Computed values

r2SCAN predicts that Ag substituting for Ir at the Σ3 (112)[1-10] symmetric tilt grain boundary in CsCl-type IrAl (most stable site, one solute atom per 0.88 nm²) has a d_min(Ag-Al) at the Ag solute of 2.58 Å, a d_min(Ag-Ir) at the Ag solute of 2.74 Å, a q_Bader of the Ag solute of -0.83 e and a silver solute atomic volume from Voronoi analysis of 14.5 Å³.